formula & space group & case & theory & remark & result & measured \\
\hline
GaIn3Te2S2 & P3m1 & - & MACE-MPA-0+D3(BJ) (machine-learned potential) & - & G_VRH 10.64 GPa; polycrystalline Young's modulus (Hill) 27.89 GPa; elastic constant C11 50.74 GPa; elastic constant C12 19.98 GPa; elastic constant C13 11.61 GPa; elastic constant C33 37.77 GPa & - \\
Al2GaIn3Sb3As3 & Pm & superlattice period 2 + 2 & MACE-MPA-0 (machine-learned potential) & - & V/N 29.5 Å^3/atom & - \\
Hg2Zn2TeSSe2 & P3m1 & 3 + 3 superlattice & PBE+D4 & doubtful: it includes the strain energy of another functional's geometry & E_form -0.35 eV per atom & - \\
WNbS3Te & P3m1 & superlattice period 1 + 1 & PBEsol & doubtful & mean density of states in a window of roughly ±0.4 eV centred on EF 0.503 states/eV per atom & - \\
SnS2 & - & freestanding sheet, bilayer, 180° twist, S on top of Sn & HSE06+D3(BJ) & - & calculated band gap Eg 2.28 eV & - \\
AuNaRb2O & P4/mmm & - & HSE06@PBE & - & calculated band gap Eg 1.95 eV & - \\
NiNbMo2 & Fm-3m & - & PBEsol & - & mean density of states in a window of roughly ±0.4 eV centred on EF 1.393 states/eV per atom & - \\
Ag2La & P6/mmm & - & r2SCAN & - & V/N 24.7 Å^3/atom & - \\
NbSe2 & - & freestanding sheet & r2SCAN & - & mean density of states in a window of roughly ±0.2 eV centred on EF 0.866 states/eV per atom & - \\
Ta4NiCo & P4/nmm & superlattice period 2 + 2 & PBE & - & mean density of states in a window of roughly ±0.4 eV centred on EF 1.232 states/eV per atom & - \\
In2GaSe4 & - & sheet, two layers, turned 180°, Se over In & PBE+D3(BJ) & - & mean density of states in a window of roughly ±0.2 eV centred on EF 0.443 states/eV per atom; interlayer binding energy Eb of the two sheets 0.304 J/m^2 & - \\
VNbTa4N6 & P-6 & superlattice period 1 + 1 & LDA & - & mean density of states in a window of roughly ±0.4 eV centred on EF 0.164 states/eV per atom & - \\
TaS2 & - & freestanding sheet, two stacked monolayers, same orientation, sulfur over hollow sites & LDA & - & mean density of states in a window of roughly ±0.2 eV centred on EF 0.725 states/eV per atom; interlayer binding energy Eb of the two sheets 0.353 J/m^2 & - \\
LaScAl2O6 & P4/mmm & 2 + 2 superlattice & SevenNet-l3i5 (machine-learned potential) & - & V/N 10.4 Å^3/atom & - \\
BiSbSe2Te & - & freestanding sheet & HSEsol & - & calculated lowest direct band-gap energy E_dir 1.724 eV & - \\
Y2AlGaN4 & P3m1 & 2 + 2 superlattice & PET-MAD-S 1.6 (machine-learned potential) & - & E_form -1.23 eV per atom & - \\
Sn5PbLa2 & Pmmm & - & PET-OMat-S (machine-learned potential) & - & E_form -0.56 eV per atom & - \\
AlInCdS4 & - & freestanding sheet, two monolayers stacked with a 180° twist, sulfur above deeper-lying sulfur & RPBE+D3 & - & calculated band gap Eg 1.04 eV & - \\
rock salt PbS & - & - & GW (G0W0 from PBE) & - & calculated band gap Eg 0.85 eV & band gap 0.41 eV (direct) \\
Ga2TeSe & - & sheet, two layers, turned 180°, Te over a hollow & PBE+D3(BJ) & - & lattice parameter a 3.938 Å; ⟨dNN⟩ 2.518 Å; distance between the outermost atomic planes 12.95 Å; vertical separation of the two layer centers 8.044 Å & - \\
Sn2CuAu & Pmma & - & PBEsol & - & calculated band gap Eg 0.00 eV & - \\
Al2GaInP4 & Pm & superlattice period 2 + 2 & PBEsol & - & density 3.498 g cm⁻³; ⟨dNN⟩ 2.380 Å; lattice parameter a 6.788 Å; b 3.923 Å; c lattice constant 12.92 Å; lattice angle β of the conventional cell 90.08 deg & - \\
BiAg2Li4Sb & P-4m2 & superlattice period 3 + 3 & PBEsol & - & V/N 18.3 Å^3/atom & - \\
Cd4S2TeSe & Pm & 2 + 2 superlattice & PET-MAD-S 1.6 (machine-learned potential) & - & E_form -0.72 eV per atom & - \\